Simulation summary

## tetragonal Ta3Os4SiB2 in P4/mbm, No. 127
GGA-PBE results
volume: 13 Å³ per atom